1. Sn8RhSr2 (P4/mmm): DFT (r2SCAN) ⟨q_Bader⟩(Sr) 1.29 e, ⟨q_Bader⟩(Rh) -0.85 e, ⟨q_Bader⟩(Sn) -0.22 e